{"compound": "wurtzite AlN", "system": "H_{i} defect, in the q = +1 charge state", "method": "hybrid DFT (HSE06)", "dNN(H–N) [Å]": 1.01, "dNN(H–Al) [Å]": 1.97, "H–Al distance (2nd to 4th nearest Al atoms) [Å]": 2.33}